First-principles data

the reaction Rh(EtCp)(chd)* + O* → Rh(cyclo[CH2CHCHCHCHCH])(EtCp)* + OH* on Rh(111) precovered with 7.6 O per nm² (1.57 nm² cell, chd: 1,3-cyclohexadiene) was studied in harmonic transition-state theory on RPBE//rev-vdW-DF2 (remark: the layer rearranges into a lower form than its reference; includes a transfer of charge that depends on the cell, and is probably overstated; the layer has a lower arrangement that the search missed; the search may have missed a lower arrangement of the layer; may be too fast, as any rise to the separated fragments isn't counted), where its 200 °C forward rate constant per site at unit coverages, log10(k/s⁻¹) equals 5.7, its 300 °C forward rate constant per site at unit coverages, log10(k/s⁻¹) equals 6.9 and its 400 °C forward rate constant per site at unit coverages, log10(k/s⁻¹) equals 7.8.
Within harmonic transition-state theory on rev-vdW-DF2, the reaction Ir(CH2CHCHCH2)(Cp)* + O* → Ir(cyclo[CCHCHCHCH])(CH2CHCHCH2)* + OH* on Ir(100) (remark: this method missed its lab check on barriers) is found to have a 200 °C forward rate constant per site at unit coverages, log10(k/s⁻¹) of 12.0, a 300 °C forward rate constant per site at unit coverages, log10(k/s⁻¹) of 12.0 and a 400 °C forward rate constant per site at unit coverages, log10(k/s⁻¹) of 12.1.
the reaction Mo(CH2CHCH2)Cp(CO)2* → Mo(CH2CCH2)Cp(CO)2* + H* on Mo(321) precovered with 10.8 NH per nm² (supercell area of 1.67 nm²) was studied in harmonic transition-state theory on RPBE//rev-vdW-DF2 (remark: an adsorbed state may be short-lived; it may split as it lands; may be too fast, as any rise to the separated fragments isn't counted; the reactant is unbound in this method, so this means little), where its log10 k_fwd (s⁻¹) at 200 °C equals -2.5, its log10 k_fwd (s⁻¹) at 300 °C equals 0.1 and its log10 k_fwd (s⁻¹) at 400 °C equals 1.9.
Within harmonic transition-state theory on RPBE//rev-vdW-DF2, (CH3)2NNH2* dissociation into N(CH3)2* and NH2* on Cl-precovered Ru(0001) (5.9 Cl/nm²) (supercell area of 1.02 nm²) (remark: may be too fast, as any rise to the separated fragments isn't counted) is found to have a log10 k_fwd (s⁻¹) at 200 °C of 1.4, a log10 k_fwd (s⁻¹) at 300 °C of 3.3 and a log10 k_fwd (s⁻¹) at 400 °C of 4.6.